Simulation summary

crystal	symmetry	case	method	result
MoNi2	Cmcm	-	PBEsol+DMFT	largest lasting moment of a d shell in the paramagnet 0.103 μB; largest instantaneous moment of a d shell 1.782 μB; mass enhancement of the quasiparticles 1.304
L12 Ni3Fe	Pm-3m	Pt substituting for Fe, 1 in 8	PBEsol+DMFT	largest lasting moment of a d shell in the paramagnet 2.608 μB; largest instantaneous moment of a d shell 2.800 μB